DFT results

r2SCAN+rVV10 shifted to the HSE06 gap predicts that strontium selenide (R3m, no. 160) has an energy at which direct absorption first reaches 1 per micrometre of 3.57 eV, a calculated energy difference ΔE (absorption onset minus band gap) of 0.39 eV, an energy at which direct absorption first reaches 10 per micrometre of 3.72 eV, a direct absorption coefficient at 589 nm of 0.00 per μm and an ideal PCE at 0.5 μm absorber thickness (direct transitions only) of 0.9 %. r²SCAN gives AcInO2Se (P21/m) an electron band mass of 0.34 m_0.